First-principles data

According to r²SCAN, HfZrBi in I4mm has a states at the Fermi level per eV per atom of its element (Hf 5d) of 0.69, a states at the Fermi level per eV per atom of its element (Zr 4d) of 0.90, a states at the Fermi level per eV per atom of its element (Bi 6s) of 0.032 and a states at the Fermi level per eV per atom of its element (Bi 6p) of 0.036.